At the DFT (PBE) level, a (100)-oriented ordered SnS0.5Se0.5 surface (Pmn21) (4.1 Å thick film) shows an electron affinity of 4.03 eV.
At the rev-vdW-DF2 level, a sheet of arsenic mononitride (Cmc21) (3-layer-thick film) shows an electron affinity of 3.66 eV.
According to HSE03, a sheet of Pb3SnO4 (I4mm) (2-layer-thick film) (remark: doubtful) has an electron affinity of 3.10 eV.
According to DFT (PBE), the (010) surface of Ba2LaTaO6 (C2/m) (12.3 Å film) has an electron affinity of 2.56 eV.
According to r2SCAN meta-GGA, a (11-20)-oriented indium gallium zinc oxide surface (R3m) (6.7 Å thick film) has an electron affinity of 4.40 eV.
According to rev-vdW-DF2, a sheet of germanium(II) oxide (P4/nmm) (5-layer-thick film) has an electron affinity of 3.85 eV.
At the r2SCAN meta-GGA level, a (10-10)-oriented actinium mononitride surface (P63mc) (7.3 Å thick film) shows an electron affinity of 1.59 eV.
At the r2SCAN meta-GGA level, the (001) surface of Cu2S (P43212) (13.0 Å film) shows an electron affinity of 3.39 eV. When Cu2S (phase not stated) is measured, the electron affinity is 4.25 eV.